{"compound": "YBa7F17", "space_group": "F-43m", "method": "DFT-r2SCAN", "ΔH_f [eV atom⁻¹]": -4.23}
{"compound": "AlLiAs", "space_group": "P-3m1", "method": "DFT-r2SCAN", "shallow-donor binding energy in the hydrogenic effective-mass approximation [meV]": 34.8, "a_B* of a hydrogen-like donor [angstrom]": 16.5, "static relative permittivity ε_r screening a point charge": 12.4}
{"compound": "Sn3GeP4O16", "space_group": "P21", "method": "DFT-r2SCAN", "bulk modulus K [GPa]": 54}
{"compound": "CaHf7S12", "space_group": "C2/m", "method": "DFT-r2SCAN", "bulk modulus K [GPa]": 65}
{"compound": "Pt8Sr2As", "space_group": "Amm2", "system": "(0 1 0) facet, alternative slab cut", "method": "DFT-r2SCAN", "WF [eV]": 5.05}
{"compound": "Ag2Ba2O5", "space_group": "Pbam", "system": "(1 1 1) facet", "method": "DFT-r2SCAN", "specific surface energy [J m-2]": 0.87}
{"compound": "SnZnLiSbO6", "space_group": "R3", "method": "r2SCAN+rVV10", "magnetic moment [μ_B/atom]": 0.00}
{"compound": "LiMn2FeO6", "space_group": "C2/m", "method": "r2SCAN+U", "area-weighted mean surface energy from the Wulff construction [J m-2]": 0.65, "percentage of total facet area from the dominant form in the equilibrium morphology [%]": 57, "equilibrium crystal shape (ECS) flatness": 3.29, "elongation of the Wulff shape": 1.05, "equilibrium morphology sphericity": 0.71, "formation energy E_f of 5 nm NPs [eV atom⁻¹]": -1.784}
{"compound": "YAgCs2F6", "space_group": "Fm-3m", "method": "r2SCAN+rVV10", "volume [Å3/atom]": 19.2}
{"compound": "WLiO3", "space_group": "P-1", "system": "(1 1 1) facet", "method": "DFT-r2SCAN", "specific surface energy [J m-2]": 0.33}
{"compound": "GaCuSi2P4", "space_group": "Pc", "method": "HISS", "band gap calculated with HISS [eV]": 1.99, "offset of the lowest direct gap above the band gap calculated with HISS [eV]": 0.07}
{"compound": "ZnIrZr", "space_group": "Cmcm", "method": "DFT-r2SCAN", "magnetic moment [μ_B/atom]": 0.00}
{"compound": "Pd4Sb7P", "space_group": "R3", "method": "DFT-r2SCAN", "volume [Å3/atom]": 22.3}
{"compound": "CuCd2InS4", "space_group": "I-42m", "method": "r2SCAN, under hydrostatic pressure", "bulk modulus B under hydrostatic conditions [GPa]": 66}
{"compound": "ordered Hg0.5Cd0.5P2", "space_group": "F222", "method": "r2SCAN+rVV10", "magnetic moment [μ_B/atom]": 0.00}
{"compound": "Mn3Ra2Rb2TeO12", "space_group": "P-3m1", "method": "r2SCAN+U", "bulk modulus K [GPa]": 63}
{"compound": "ordered Mg0.5Cd0.5S", "space_group": "I-42d", "method": "DFT-HSE06", "calculated minimum direct band gap [eV]": 3.23, "calculated energy gap including spin-orbit interaction [eV]": 3.21}
{"compound": "V5S8", "space_group": "C2/m", "system": "(20-1) surface", "method": "DFT-r2SCAN", "WF [eV]": 5.45}
{"compound": "Ga4PtCa", "space_group": "Cmcm", "method": "DFT-r2SCAN", "calculated density [g/cm^3]": 7.70, "ΔE vs. competing phases [meV/atom]": 34, "E_coh [eV atom⁻¹]": 3.80, "density of states at the Fermi level [per eV per atom]": 0.28}
{"compound": "V2PbO7", "space_group": "Pa-3", "method": "DFT-r2SCAN", "bulk modulus K [GPa]": 51}
{"compound": "CaBaSi", "space_group": "P4/nmm", "method": "DFT-HSE06", "calculated band gap [eV]": 0.42}
{"compound": "barium monogermanide", "space_group": "P21/c", "method": "DFT-HSE06", "calculated minimum direct band gap [eV]": 0.58, "calculated energy gap including spin-orbit interaction [eV]": 0.48}
{"compound": "Al2Co2Ge", "space_group": "P-3m1", "system": "(0001) facet, ISPIN = 1", "method": "DFT-r2SCAN", "WF [eV]": 4.45}
{"compound": "trisodium vanadate", "space_group": "Imma", "method": "r2SCAN, harmonic", "min ω_opt(Γ) (r2SCAN, < 0 if imaginary) [cm^-1]": 64, "maximum Γ-point phonon frequency ω_max (r²SCAN, no non-analytic term correction) [cm^-1]": 848, "lowest cell-doubling phonon frequency (r2SCAN, negative if imaginary) [cm^-1]": 38, "frequency of the most unstable phonon mode from r2SCAN (negative, or 0 if all modes are stable) [cm^-1]": 0, "ω_max (r2SCAN) [cm^-1]": 901, "average phonon frequency (r2SCAN) [cm^-1]": 341}